Simulation summary

[HSE12] Pt1 Si2 Zr2 in Immm, (100) facet, slab thickness = 7.6 Å: calculated band gap = 0.00 eV
[r²SCAN] Ge1 In2 Mg3 Pd2 Ru1 in Amm2: density = 7.205 g/cm³, mean distance to the nearest neighbour = 2.674 Å, lattice constant a = 3.249 Å, lattice constant b = 13.01 Å, lattice constant c = 7.514 Å, mean distance from Ge to its 4 nearest neighbours = 2.555 Å